According to r²SCAN+rVV10, BaSr2CaCl8 [#47] has a mean Bader basin volume (Ba) of 25.6 Å³, a mean Bader basin volume (Sr) of 18.7 Å³, a mean Bader basin volume (Ca) of 13.9 Å³ and a mean Bader basin volume (Cl) of 31.7 Å³.
At the DFT-r2SCAN level, Ca3Rh [#62] shows a mean Bader basin volume (Ca) of 19.6 Å³ and a mean Bader basin volume (Rh) of 59.5 Å³.
According to r²SCAN+rVV10, FrGa3I8 [#12] has a mean Bader basin volume (Fr) of 47.3 Å³, a mean Bader basin volume (Ga) of 18.5 Å³ and a mean Bader basin volume (I) of 51.7 Å³.
According to r²SCAN+rVV10, KAgSe [#194] has a mean Bader basin volume (K) of 20.2 Å³, a mean Bader basin volume (Ag) of 25.2 Å³ and a mean Bader basin volume (Se) of 33.9 Å³.
According to r²SCAN+rVV10, K5AuP2 [#194] has a mean Bader basin volume (K) of 24.6 Å³, a mean Bader basin volume (Au) of 35.6 Å³ and a mean Bader basin volume (P) of 46.9 Å³.
At the DFT-r2SCAN level, LaCuAs2 [#129] shows a mean Bader basin volume (La) of 21.4 Å³, a mean Bader basin volume (Cu) of 13.2 Å³ and a mean Bader basin volume (As) of 24.5 Å³.
At the r²SCAN+rVV10 level, RbI2Br [Pnma] shows a mean Bader basin volume (Rb) of 28.8 Å³, a mean Bader basin volume (I) of 43.8 Å³ and a mean Bader basin volume (Br) of 40.1 Å³.
According to r²SCAN+rVV10, wurtzite zinc telluride has a mean Bader basin volume (Zn) of 16.8 Å³ and a mean Bader basin volume (Te) of 39.5 Å³.
At the r²SCAN+rVV10 level, La5SiTe4 [I4/m] shows a mean Bader basin volume (La) of 24.6 Å³, a mean Bader basin volume (Si) of 38.5 Å³ and a mean Bader basin volume (Te) of 42.5 Å³.
At the r²SCAN+rVV10 level, K2Bi8Se13 [#12] shows a mean Bader basin volume (K) of 22.1 Å³, a mean Bader basin volume (Bi) of 24.3 Å³ and a mean Bader basin volume (Se) of 34.0 Å³.
At the DFT-r2SCAN level, Sc3Au [Immm] shows a mean Bader basin volume (Sc) of 15.3 Å³ and a mean Bader basin volume (Au) of 35.6 Å³.
According to DFT-r2SCAN, Ta2NiGe [P-1] has a mean Bader basin volume (Ta) of 15.2 Å³, a mean Bader basin volume (Ni) of 13.4 Å³ and a mean Bader basin volume (Ge) of 16.8 Å³.
According to DFT-r2SCAN, Ti2Ta2Rh [I4/mmm] has a mean Bader basin volume (Ti) of 10.7 Å³, a mean Bader basin volume (Ta) of 19.5 Å³ and a mean Bader basin volume (Rh) of 21.5 Å³.
At the DFT-r2SCAN level, LaPt4Zn [F-43m] shows a mean Bader basin volume (La) of 18.8 Å³, a mean Bader basin volume (Pt) of 19.1 Å³ and a mean Bader basin volume (Zn) of 15.3 Å³.
At the DFT-r2SCAN level, Mg3Pt3In2 [#193] shows a mean Bader basin volume (Mg) of 6.9 Å³, a mean Bader basin volume (Pt) of 32.4 Å³ and a mean Bader basin volume (In) of 16.3 Å³.
According to r²SCAN+U, FeSn2F6 [#14] has a mean Bader basin volume (Fe) of 9.6 Å³, a mean Bader basin volume (Sn) of 27.1 Å³ and a mean Bader basin volume (F) of 16.2 Å³.
According to DFT-r2SCAN, Mg2Co3CrS8 [#166] has a mean Bader basin volume (Mg) of 6.3 Å³, a mean Bader basin volume (Co) of 9.5 Å³, a mean Bader basin volume (Cr) of 9.6 Å³ and a mean Bader basin volume (S) of 23.7 Å³.
At the DFT-r2SCAN level, MgCu2Zn10 [#69] shows a mean Bader basin volume (Mg) of 6.8 Å³, a mean Bader basin volume (Cu) of 13.8 Å³ and a mean Bader basin volume (Zn) of 15.3 Å³.
At the DFT-r2SCAN level, SrCaNi2 [Amm2] shows a mean Bader basin volume (Sr) of 21.9 Å³, a mean Bader basin volume (Ca) of 16.8 Å³ and a mean Bader basin volume (Ni) of 28.5 Å³.
At the DFT-r2SCAN level, Sc6Pd5Pt [#71] shows a mean Bader basin volume (Sc) of 10.7 Å³, a mean Bader basin volume (Pd) of 24.4 Å³ and a mean Bader basin volume (Pt) of 27.4 Å³.
According to DFT-r2SCAN, CaRhGe3 [#65] has a mean Bader basin volume (Ca) of 13.9 Å³, a mean Bader basin volume (Rh) of 21.6 Å³ and a mean Bader basin volume (Ge) of 21.4 Å³.
According to r²SCAN+rVV10, Bi2MgS4 [#166] has a mean Bader basin volume (Mg) of 6.0 Å³, a mean Bader basin volume (Bi) of 21.8 Å³ and a mean Bader basin volume (S) of 29.2 Å³.
At the DFT-r2SCAN level, SrY4Rh5 [#123] shows a mean Bader basin volume (Sr) of 18.1 Å³, a mean Bader basin volume (Y) of 14.5 Å³ and a mean Bader basin volume (Rh) of 26.0 Å³.
According to r²SCAN+rVV10, ReOBr4 [I4/m] has a mean Bader basin volume (Re) of 12.3 Å³, a mean Bader basin volume (O) of 12.1 Å³ and a mean Bader basin volume (Br) of 32.2 Å³.